Formula, Space group, Case, Theory, Remark, Result
Ga₂O₃ in the amorphous phase, -, "O atom (bonded to 3 Ga; 2.89 Å from the defect) at an O vacancy holding one H (charge +1; as H on metal; the missing O was bonded to 3 Ga; nearest metals Ga at 1.9 Å, Ga at 2.2 Å, Ga at 2.3 Å, Ga at 3.3 Å and Ga at 3.7 Å)", DFT (r2SCAN), "not checked against measurements; a learned potential made the glass; without the cell's charged background, about 0.2 eV higher per unit of positive charge; with the core hole its sign may differ", "initial-state chemical shift of the O 1s binding energy from its mean in the defect-free film -0.57 eV; O 1s binding energy shift without final-state effects, relative to the same atom in the absence of the defect 0.02 eV"
gaseous [ZnPh2]2, -, -, PBE0-D3(BJ), -, "permanent dipole moment 0.53 D; energy of the highest occupied molecular orbital -6.90 eV; calculated HOMO/LUMO gap, ΔEH-L 5.72 eV; E_ZPE 951.8 kJ mol⁻¹; standard molar entropy at 298 K 697 J/(mol K); ω of the strongest IR band (harmonic) 719 cm^-1"
SiC, P6₃mc, "4H polytype, in hydrostatic tension", RPBE, not checked against measurements, ideal hydrostatic tensile strength (first maximum of the true stress) 35.3 GPa; mean linear engineering strain at peak stress 16 %
"atomic N adsorbed on fluorinated anatase TiO2(101), with 5.2 terminal F and 5.2 bridging F per nm²", -, coverage 0.86 per nm², RPBE-D3//r2SCAN+rVV10, not checked against measurements; a bond of the surface opens, binding energy to the surface (negative if bound) -1.18 eV; E_ads (vs. ½ N₂) 3.88 eV
the gas-phase dissociative electron attachment e⁻ + RuCp(dmpd) → Ru(dmpd)⁻ + Cp, -, "dmpd: 2,4-dimethylpentadienyl", PBE0-D3(BJ)//ωB97X-D3(BJ), not checked against measurements, thermodynamic threshold (T = 0 K) 4.68 eV
the reaction Zr(N(CH3)2)4* + H* → Zr(N(CH3)2)3* + HN(CH3)2* on Si-terminated ZrSi2(021) (axes c < a < b), -, -, rev-vdW-DF2, "the saddle is only one stage's, and another may be higher; a much lower path may exist; DFT didn't follow the whole path", "Zr-N bond length in the transition state (breaking bond) 2.21 Å; r(N···H) of the newly forming bond in the transition structure 1.58 Å; imaginary frequency of the transition state (magnitude, rigid slab) 543 cm^-1; net Bader charge of the adsorbate at the transition state -0.40 e; ΔZPE‡ (forward) -0.09 eV"
amorphous In-Ga-O with In:Ga = 3:1, -, "O atom (bonded to 1 In and 2 Ga; to 2 In and 2 Ga without the defect; 2.85 Å from the defect) at interstitial H (charge -1; as H on metal; nearest metals Ga at 1.5 Å, In at 2.3 Å, In at 2.5 Å, In at 3.3 Å and Ga at 3.4 Å)", DFT (r2SCAN), "not checked against measurements; a learned potential made the glass; usually not the lowest form at this charge; includes a lasting rearrangement of the glass; without the cell's charged background, about 0.2 eV higher per unit of positive charge; with the core hole its sign may differ", "initial-state chemical shift of the O 1s binding energy from its mean in the defect-free film 0.28 eV; O 1s binding energy shift without final-state effects, relative to the same atom in the absence of the defect -0.19 eV"
"near-interfacial V_O defect with one N atom added, a-HfO₂ on a-In₂O₃", -, 0.0 Å into the amorphous HfO2 from interface 1, DFT (r2SCAN), one site in one model; a metastable level in HSE06; the same calculation in HSE06 missed its lab check, (+1/0) charge transition level above the a-In₂O₃ VBM 0.99 eV; (0/-1) charge transition level above the a-In₂O₃ VBM 0.90 eV
InGaZnO₄, P2/m, "vacancy-vacancy pair (Va_In–Va_O), with its cations ordered, on the In site with 6 O neighbours at a mean 2.19 Å and the O site with 3 In + 1 Zn neighbours at a mean 2.12 Å, net spin 2 μB at charge +1 and 1 μB at charge 0", DD-r2SCAN, one charge is never the lowest (negative U); such values missed their lab check, "effective phonon energy ħΩ in charge state +1, along the +1/0 configuration coordinate 25 meV; reorganization energy in charge state 0, from the optimized geometry of charge state +1 1.43 eV; Huang–Rhys factor in charge state 0, starting from the geometry of charge state +1 43; effective phonon energy ħΩ in charge state 0, along the +1/0 configuration coordinate 30 meV; free-to-bound emission linewidth at 0 K (electron capture in charge state +1) 0.51 eV"
bare Ru(0001), -, "reaction RuO4 → RuO3* + O* at a full inhibitor layer of methanesulfonic acid (bound by MeSO3H → CH3SO3* + ½ H2; 5.7 per nm²), less one molecule per cell,, 1.57 nm² cell, gas at 10 Pa", transition-state theory on r2SCAN+rVV10, "not checked against measurements; from a constrained structure, not a true saddle; the inhibitors move aside, over an unknown barrier; the product can fall back, so it assumes a further step that takes 1 s; with estimated vibrations", "lg(r_net / s⁻¹) per site, competing pathways excluded, T = 150 °C -2.3; lg(r_net / s⁻¹) per site, competing pathways excluded, T = 250 °C -1.8; lg(r_net / s⁻¹) per site, competing pathways excluded, T = 350 °C -1.4"
NiSi, Pnma, "MnP-type structure, axes b < a < c, in tension along [011], other stresses relaxed", DFT (r2SCAN), the structure may change to another form before the highest stress, shortest interatomic distance d(Ni–Ni) at the highest stress for pairs that were neighbours before straining 2.41 Å; largest separation of initially neighboring nickel atoms at the highest stress reached 3.68 Å; shortest interatomic distance d(Si–Si) at the highest stress for pairs that were neighbours before straining 2.56 Å; largest separation of initially neighboring silicon atoms at the highest stress reached 3.23 Å; minimum Ni–Si distance at maximum stress among atoms that are neighbors in the unstrained crystal 2.3 Å; maximum Ni–Si bond length at peak stress (bonds as defined in the unstrained crystal) 2.45 Å
CH₃CH(CH₃)NCHCH/NiSi₂(111) (Si-terminated), -, -, rev-vdW-DF2, this method missed its lab check, "formation energy taking CH₄(g), NH₃(g) and H₂(g) as reference states 3.77 eV"
amorphous HfO₂ with 6.7×10¹⁴ OH/cm², -, "tricarbonyl(trimethylenemethane)ruthenium adsorbed on a full inhibitor layer of bis(dimethylamino)dimethylsilane (bound by SiMe2(NMe2)2 + H* → SiC4H12N* + C2H7N; 1.7 per nm²), less one molecule per cell,, 1.19 nm² cell", transition-state theory on rev-vdW-DF2//r2SCAN+rVV10, not checked against measurements; one patch of a glass that a learned potential made; with estimated vibrations, Arrhenius activation energy of molecular desorption at 250 °C 0.73 eV; common logarithm of k_des in s⁻¹ for the molecularly adsorbed species leaving intact at 150 °C 8.4; common logarithm of k_des in s⁻¹ for the molecularly adsorbed species leaving intact at 250 °C 10.1; common logarithm of k_des in s⁻¹ for the molecularly adsorbed species leaving intact at 350 °C 11.2
ligand redistribution ZrF₄(g) + SiH₂Cl₂(g) → ZrClF₃(g) + SiH₂ClF(g), -, -, r2SCAN-D4//ωB97X-D3(BJ), not checked against measurements, enthalpy of reaction at 298 K -22.2 kJ mol⁻¹
"slab model of the orthorhombic Pca21 Hf₀.₅Zr₀.₅O₂ (001) surface (free-standing, 6 cation layers)", -, "polar axis c, Hf and Zr in alternate planes, 1×2 cell, with 1 × (O²⁻ added on the positive face and O²⁻ taken off on the negative face) per 53 Å² cell", r2SCAN+rVV10, not checked against measurements; it may have no barrier to the lower form; only metastable, "effective CN in cation plane 1, counted from the surface toward which the polarization points 4.8; effective CN in cation plane 2, counted from the surface toward which the polarization points 6.6; effective CN in cation plane 3, counted from the surface toward which the polarization points 6.9; effective CN in cation plane 4, counted from the surface toward which the polarization points 6.7; effective CN in cation plane 5, counted from the surface toward which the polarization points 6.3; effective CN in cation plane 6, counted from the surface toward which the polarization points 4.8"
"Ni–Ga pair (neutral atoms, isolated)", -, lowest electronic state found, scalar-relativistic r2SCAN, -, ΔE from the lowest to the next-lowest electronic configuration found at R = 0.25 Å 0.05 eV; ΔE from the lowest to the next-lowest electronic configuration found at R = 0.5 Å 0.83 eV; ΔE from the lowest to the next-lowest electronic configuration found at R = 0.8 Å 0.89 eV; ΔE from the lowest to the next-lowest electronic configuration found at R = 1 Å 0.37 eV; ΔE from the lowest to the next-lowest electronic configuration found at R = 1.1 Å 0.04 eV; ΔE from the lowest to the next-lowest electronic configuration found at R = 1.2 Å 0.52 eV